{"formula": "C11H11N3O2S", "sg": "P-1", "xc": "r2SCAN+rVV10", "⟨q_Bader⟩(C) [e]": 0.22, "⟨q_Bader⟩(H) [e]": 0.12, "⟨q_Bader⟩(O) [e]": -1.38, "⟨q_Bader⟩(N) [e]": -1.36, "⟨q_Bader⟩(S) [e]": 3.19}
{"formula": "VWAsP", "sg": "Pmn2_1", "xc": "DFT-r2SCAN", "⟨q_Bader⟩(V) [e]": 1.15, "⟨q_Bader⟩(W) [e]": 0.77, "⟨q_Bader⟩(As) [e]": -0.89, "⟨q_Bader⟩(P) [e]": -1.03}